Simulation summary

1. wurtzite gallium mononitride (space group P6$_{3}$mc), complex of N-site As and Ga-site Fe, charge +1, spin 2, about C3v symmetry, nucleus: Ga with 4 N at 1.94 to 1.95 Å, 3.25 Å from the atom with the most spin, mean of 6 alike: DD-PBE0 on HSE06 geometries (remark: may be spin-contaminated) nuclear quadrupole coupling constant (NQCC) of gallium-69 -5.71 MHz, spin-up minus spin-down electron count in the atom's Voronoi cell 0.011 electrons